| Compound | Case | Theory | Remark | Result |
|---|---|---|---|---|
| α-cristobalite SiO2(101) with 4.9 single silanols per nm² | etch step (*O)3SiBr + HF(g) + H2O(g) → (*O)2SiBrF + *OH + H2O(g) (HF breaking the Si-O back bond, with H2O as the proton's relay), 1.63 nm² cell | r2SCAN+rVV10 | not checked against measurements; a better way to the gas may need less | desorption energy E_des of the volatile product 0.75 eV |
| clean Ge(001)-(2×1) apart from the reaction site | reaction H* + H* → H2(g) (recombinative desorption) at neighbouring atoms of two dimers in one row (Ge-H and Si-H), A = 2.56 nm² per surface cell | HSE06-D3(BJ)//r2SCAN+rVV10 | not checked against measurements; includes a rearrangement after desorption | desorption energy E_des (gaseous product) -0.03 eV |
| β-phase Si₃N₄(0001) with surface group densities of 6.0 nm⁻² (NH₂) and 6.0 nm⁻² (NH) | reaction N-H* + HfCp(NMe2)3 → N-Hf(C5H5)(NMe2)2* + HNMe2 (first ligand exchange), A = 1.50 nm² per surface cell | HSE06-D3(BJ)//r2SCAN+rVV10 | not checked against measurements; includes a rearrangement after desorption | desorption energy E_des (gaseous product) -0.55 eV |
| otherwise clean Si(001)-(2×1) with rebonded SB step edges | reaction Cl* + H* → HCl(g) (recombinative desorption) at the two atoms of the upper terrace's last dimer (Si-Cl and Si-H), A = 4.73 nm² per surface cell | rev-vdW-DF2//r2SCAN+rVV10 | not checked against measurements; a structure isn't fully relaxed; its electronic state is in doubt; other bonds change too; the steps were kept buckled, though a level form with spins is lower in some methods | desorption energy E_des (gaseous product) 0.07 eV |